Calculated properties

Crystal & Case & Theory & Remark & Initial-state chemical shift of the O 1s binding energy from its mean in the defect-free film [eV] & Initial-state contribution to the O 1s binding energy shift, referenced to the same atom with no defect present [eV] \\
\hline
low-density amorphous InGaZnO4 (4.75 g/cm³) & O atom (bonded to 3 In; 3.45 Å from the defect) at an O vacancy holding one H (charge -1; as H on metal; the missing O was bonded to 2 In, 1 Ga and 1 Zn; nearest metals Ga at 1.7 Å, Zn at 2.6 Å, In at 2.6 Å, In at 3.0 Å and Zn at 3.4 Å) & DFT (r2SCAN) & not checked against measurements; a learned potential made the glass; it may ionize in a larger cell; metals trap two of the electrons, and in HSE06 such forms are almost never as stable as charge +1; includes a lasting rearrangement of the glass; without the cell's charged background, about 0.2 eV higher per unit of positive charge; with the core hole its sign may differ & -0.34 & 0.07 \\